First-principles data

Q: What does hybrid DFT (HSE06) give for interstitial H near the interface of HfO2 on Si(001) (0.1 Å into the amorphous HfO2 from interface 2, the lower (001) face of Si against HfO2, bonded to 1 O at charge +1, bonded to 1 H at charge -1, Fermi level at the VBM of Si, against H2 molecules) (remark: one site in one model; its rebonding leaves an atom further out short of a bond; not checked against measurements)?
A: The ΔEf, charge state 0 is 0.84 eV.

Q: What does DFT (r2SCAN) give for interstitial-type Zn defect near the boundary of non-crystalline Al2O3 on non-crystalline InGaZn4O7 (6.9 Å into the amorphous InGaZn4O7 from interface 2, bonded to 4 O at charge +2, Fermi level at the VBM of amorphous InGaZn4O7, against hcp Zn) (remark: one site in one model; includes a wider rearrangement of the stack; the defect moves or rebonds away from this site; not converged with the cell's size; not checked against measurements)?
A: The ΔEf, charge state +2 is -3.81 eV.

Task: estimate the DD-PBE0 result for V_O in a-In-Ta-O (In:Ta = 5:1) (mean over sites, Fermi level at the conduction band minimum, against ½O2) (remark: a learned potential made the glass; not checked against measurements; single trapped electrons weren't searched, and may be lower in hybrids; some of its traps are shallow in r2SCAN, and may ionise in a larger cell; at some sites another trap is over 1 eV lower).
Answer: ΔEf (charge 0) 3.37 eV

Task: estimate the r²SCAN+rVV10//rev-vdW-DF2 result for NH2NH* on Mo(110) at an EtCp precoverage of 2.3 nm⁻² (1.75 nm² cell) (remark: the same calculation in rev-vdW-DF2 missed its lab check on clean surfaces).
Answer: formation energy ΔEf with respect to gaseous NH3 and H2 0.36 eV

Q: What does optB88-vdW//rev-vdW-DF2 give for atomic H coadsorbed with 5.0 preadsorbed I atoms per nm² on Rh(111) (1.01 nm² cell) (remark: the same calculation in rev-vdW-DF2 missed its lab check on clean surfaces)?
A: The ΔEf (vs. H2(g)) is -0.28 eV and the change in adsorption energy relative to the clean surface (positive = weaker binding) is 0.18 eV.

Task: estimate the optB88-vdW//rev-vdW-DF2 result for SiH3SiH2 adsorbed on Ni-terminated δ-Ni2Si(100) (axes b < a < c) precovered with 13.4 Si per nm² (1.05 nm² cell) (remark: the same calculation in rev-vdW-DF2 missed its lab check on clean surfaces; the surface itself rearranges).
Answer: formation energy ΔEf with respect to gaseous SiH4 and H2 -1.04 eV

Task: estimate the r²SCAN+rVV10//rev-vdW-DF2 result for NH2 adsorbed on Ir(211) precovered with 1.6 (EtCp) per nm² (1.82 nm² cell) (remark: the same calculation in rev-vdW-DF2 missed its lab check on clean surfaces).
Answer: formation energy ΔEf with respect to gaseous NH3 and H2 -1.23 eV

Q: What does r²SCAN+rVV10//rev-vdW-DF2 give for SiHI2 on Ni/Si-terminated NiSi(111) at an initial Ni adatom coverage of 7.8 × 10¹⁴ cm⁻² (1.16 nm² cell) (remark: the same calculation in rev-vdW-DF2 missed its lab check on clean surfaces; an adsorbate has partly split; an adsorbed state may be short-lived)?
A: The formation energy relative to HI(g), SiH4(g) and H2(g) is -4.62 eV.

Q: What does DFT (r2SCAN) give for Si_C near the 4H-SiC(1-100)/SiO2 interface (0.2 Å into the amorphous SiO2 from interface 2, at a site bonded to 1 O + 3 Si, Fermi level at the VBM of 4H-SiC, against Si and graphite) (remark: one site in one model; its depth differs with its charge; not checked against measurements)?
A: The ΔEf, charge state +1 is -0.14 eV.

Task: estimate the HSE06+D3(BJ) result for a Mo vacancy near the interface of amorphous SiO2 on monolayer MoS2 (3.1 Å into the monolayer MoS2 from interface 1, at a site bonded to 6 S, Fermi level at the VBM of monolayer MoS2, against bcc Mo) (remark: one site in one model; a hybrid's energy for a metal is a doubtful reference; not checked against measurements).
Answer: ΔEf, charge state +1 7.77 eV

Q: What does HSE06 (relaxed in HSE06) give for Cl occupying the oxygen site in amorphous 1:1:2 In-Ga-Zn oxide (at an O site originally bonded to In at 2.04 Å, Zn at 2.07 Å, Zn at 2.10 Å, In at 2.17 Å, Fermi level at the conduction band minimum, against ½Cl2 and ½O2) (remark: a learned potential made the glass; not checked against measurements; one site in one model; includes a lasting rearrangement of the glass)?
A: The ΔEf (charge +1) is 0.51 eV.

Task: estimate the HISS result for N on O's site near the interface of amorphous HfO2 on amorphous InGa3Zn2O8 (1.5 Å into the amorphous InGa3Zn2O8 from interface 1, at a site bonded to 2 Ga + 1 Hf, Fermi level at the VBM of amorphous InGa3Zn2O8, against N2 molecules and O2 molecules) (remark: one site in one model; includes a wider rearrangement of the stack; not converged with the cell's size; an unsure charge correction; not checked against measurements).
Answer: ΔEf, charge state +2 -2.56 eV

Task: estimate the DFT (r2SCAN) result for a Ga vacancy near the interface of Al2O3 on the Ga-terminated surface of GaAs(001) (6.1 Å into the GaAs from interface 1, the upper cation-terminated (001) face of GaAs against Al2O3, at a site bonded to 4 As, Fermi level at the VBM of GaAs, against α-Ga) (remark: one site in one model; the defect moves or rebonds away from this site; not converged with the cell's size; not checked against measurements).
Answer: ΔEf, charge state +1 3.30 eV

Q: What does DFT (r2SCAN) give for Nb replacing Hf near the interface of an amorphous HfO2 layer on amorphous InGaZn4O7 (0.8 Å into the amorphous HfO2 from interface 1, at a site bonded to 5 O, Fermi level at the VBM of amorphous InGaZn4O7, against bcc Nb and hcp Hf) (remark: one site in one model; includes a wider rearrangement of the stack; not checked against measurements)?
A: The ΔEf, charge state +1 is -0.29 eV.

Q: What does RPBE//rev-vdW-DF2 give for AlH(EtCp) adsorbed on Al-terminated Ni2Al3(10-11) (remark: the same calculation in rev-vdW-DF2 missed its lab check)?
A: The formation energy relative to Al(s), CH4(g) and H2(g) is 7.41 eV.

Q: What does DFT (r2SCAN) give for a vacancy on the Si site near the interface of SiO2 and relaxed Si0.75Ge0.25 (001) (3.8 Å into the Si0.75Ge0.25 from interface 1, at a site bonded to 1 Ge + 3 Si, Fermi level at the VBM of Si0.75Ge0.25, against Si) (remark: one site in one model; includes a wider rearrangement of the stack; the defect moves or rebonds away from this site; not converged with the cell's size; not checked against measurements)?
A: The ΔEf, charge state -1 is 3.04 eV.

Q: What does hybrid DFT (HSE06) give for interstitial-type O defect near the boundary of non-crystalline Al2O3 on non-crystalline InGa3Zn2O8 (2.4 Å into the amorphous Al2O3 from interface 1, bonded to 3 Al + 1 O at charge 0, bonded to 4 Al at charge -2, Fermi level at the VBM of amorphous InGa3Zn2O8, against O2 molecules) (remark: one site in one model; not checked against measurements)?
A: The ΔEf, charge state 0 is 0.79 eV, the ΔEf, charge state -1 is 3.43 eV and the ΔEf, charge state -2 is 5.50 eV.

Q: What does DFT (r2SCAN) give for V_In near the interface of Al2O3 with cation-terminated In0.5Ga0.5As(001) (3.3 Å into the In0.5Ga0.5As from interface 2, the lower cation-terminated (001) face of In0.5Ga0.5As against Al2O3, at a site bonded to 4 As, Fermi level at the VBM of In0.5Ga0.5As, against tetragonal In) (remark: one site in one model; the defect moves or rebonds away from this site; not converged with the cell's size; not checked against measurements)?
A: The ΔEf, charge state +3 is 2.38 eV.

Task: estimate the HISS result for an O vacancy near the interface of amorphous La2O3 on amorphous SiO2 (1.5 Å into the amorphous La2O3 from interface 2, at a site bonded to 4 La, Fermi level at the VBM of amorphous La2O3, against O2 molecules) (remark: one site in one model; not converged with the cell's size; not checked against measurements).
Answer: ΔEf, charge state 0 6.42 eV

Q: What does rev-vdW-DF2 give for CCCHCC on Al/Co-terminated CoAl(110) at an initial Al adatom coverage of 14.3 × 10¹⁴ cm⁻² (0.91 nm² cell) (remark: this method missed its lab check on clean surfaces; the surface itself rearranges)?
A: The formation energy ΔEf with respect to gaseous CH4 and H2 is 7.99 eV and the change in adsorption energy relative to the clean surface (positive = weaker binding) is 1.06 eV.

Task: estimate the HISS result for Zn replacing Hf near the interface of an amorphous HfO2 layer on amorphous InGaZnO4 (1.3 Å into the amorphous HfO2 from interface 2, at a site bonded to 6 O, Fermi level at the VBM of amorphous InGaZnO4, against hcp Zn and hcp Hf) (remark: one site in one model; includes a wider rearrangement of the stack; a hybrid's energy for a metal is a doubtful reference; not checked against measurements).
Answer: ΔEf, charge state +2 4.97 eV, ΔEf, charge state +1 7.32 eV and ΔEf, charge state 0 9.29 eV

Task: estimate the hybrid DFT (HSE06) result for F occupying the oxygen site in amorphous 5:1:3 In-Ga-Zn oxide (at an O site originally bonded to Ga at 1.92 Å, Zn at 2.14 Å, In at 2.26 Å, In at 2.28 Å, Fermi level at the conduction band minimum, against ½F2 and ½O2) (remark: a learned potential made the glass; not checked against measurements; one site in one model).
Answer: ΔEf (charge +1) -1.05 eV

Q: What does hybrid DFT (HSE06) give for interstitial H near the HfO2/In-terminated InP(001) interface (4.3 Å into the amorphous HfO2 from interface 1, the upper cation-terminated (001) face of InP against HfO2, bonded to 1 O at charge +1, bonded to 3 Hf at charge -1, Fermi level at the VBM of InP, against H2 molecules) (remark: one site in one model; includes a wider rearrangement of the stack; not checked against measurements)?
A: The ΔEf, charge state +1 is -1.65 eV.

Q: What does HISS give for a Ge vacancy defect near the (001) Ge/Al2O3 interface (0.6 Å into the Ge from interface 1, the upper (001) face of Ge against Al2O3, at a site bonded to 2 Ge + 2 O, Fermi level at the VBM of Ge, against Ge) (remark: one site in one model; the defect moves or rebonds away from this site; its rebonding leaves an atom further out short of a bond; not converged with the cell's size; not checked against measurements)?
A: The ΔEf, charge state -3 is 4.16 eV and the ΔEf, charge state -4 is 4.76 eV.

Q: What does rev-vdW-DF2 give for SiH2CH3 on Si-terminated CoSi2(111) with 1.8 preadsorbed PF3 per nm² (1.12 nm² cell) (remark: this method missed its lab check on clean surfaces)?
A: The formation energy relative to CH4(g), SiH4(g) and H2(g) is -0.61 eV and the change in adsorption energy relative to the clean surface (positive = weaker binding) is 0.03 eV.

Task: estimate the DFT (r2SCAN) result for interstitial O near the interface of HfO2 on GaN(0001) (4.4 Å into the amorphous HfO2 from interface 2, the N face, (000-1), of GaN against HfO2, bonded to 3 Hf + 1 O at charge 0, bonded to 4 Hf at charge -2, Fermi level at the VBM of GaN, against O2 molecules) (remark: one site in one model; not converged with the cell's size; not checked against measurements).
Answer: ΔEf, charge state -1 1.08 eV and ΔEf, charge state -2 1.16 eV

Task: estimate the HISS result for N on O's site in amorphous Ga-Zn oxide (Ga:Zn = 1:1) (at an O site originally bonded to Ga at 1.86 Å, Ga at 1.87 Å, Zn at 1.93 Å, Fermi level at the conduction band minimum, against ½N2 and ½O2) (remark: a learned potential made the glass; not checked against measurements, and a related check on crystals missed; a single hole may be bound too weakly; one site in one model).
Answer: ΔEf (charge 0) 4.65 eV

Q: What does hybrid DFT (HSE06) give for Mg on Hf's site near the interface of amorphous HfO2 on amorphous SiO2 (0.2 Å into the amorphous SiO2 from interface 2, at a site bonded to 7 O, Fermi level at the VBM of amorphous HfO2, against hcp Mg and hcp Hf) (remark: one site in one model; a hybrid's energy for a metal is a doubtful reference; not checked against measurements)?
A: The ΔEf, charge state -1 is 7.97 eV.

Q: What does r²SCAN+rVV10//rev-vdW-DF2 give for CH2OH on Al/Cu-terminated η2-CuAl(001) (axis setting b < c < a) (remark: the same calculation in rev-vdW-DF2 missed its lab check)?
A: The formation energy relative to CH4(g), H2O(g) and H2(g) is 0.41 eV.

Task: estimate the HSE06+D3(BJ) result for interstitial hydrogen near the interface of hexagonal BN on single-layer WSe2 (3.3 Å into the h-BN from interface 2, bonded to 1 N at charge +1, bonded to 2 B at charge -1, Fermi level at the VBM of monolayer WSe2, against H2 molecules) (remark: one site in one model; includes a wider rearrangement of the stack; not converged with the cell's size; not checked against measurements).
Answer: ΔEf, charge state +1 0.44 eV, ΔEf, charge state 0 2.63 eV and ΔEf, charge state -1 3.27 eV

Task: estimate the RPBE//rev-vdW-DF2 result for Cu(P(CH3)3)Cp adsorbed on Al/Cu-terminated θ-CuAl2(101) (remark: the same calculation in rev-vdW-DF2 missed its lab check; a bond is so stretched that an adsorbate may be little more than its pieces; some starts fell apart, so it may be short-lived).
Answer: formation energy (against Cu(P(CH3)3)Cp(g)) -0.32 eV and energy of formation from Cu(s), CH4(g), PH3(g) and H2(g) 8.27 eV

Q: What does DFT (r2SCAN) give for interstitial-type O defect near the boundary of non-crystalline HfO2 on non-crystalline In2O3 (1.4 Å into the amorphous In2O3 from interface 1, bonded to 2 In + 1 O at charge +2, bonded to 4 In at charge -2, Fermi level at the VBM of amorphous In2O3, against O2 molecules) (remark: one site in one model; not converged with the cell's size; not checked against measurements)?
A: The ΔEf, charge state -1 is 1.89 eV and the ΔEf, charge state -2 is 2.41 eV.